DFT results

When KMg4(PO4)3 (#58) is calculated with r2SCAN, of the electrons alone, at long wavelengths, the birefringence is 0.008 and the refractive index (RI) is 1.563.